Computed values

## Sr2RuTiO6 (I4/m)
PBE results
net moment: 0.19 μB/atom

## AlB2N3 (Amm2), external pressure of 1 GPa
HSE06@PBE results
calculated smallest direct gap: 3.911 eV

## In4NP2Sb (Cm)
PET-MAD-S 1.6 (machine-learned potential) results
volume: 24.6 Å³/atom

## F7Li4Ni (F-43m)
PBEsol results
calculated band gap: 0.00 eV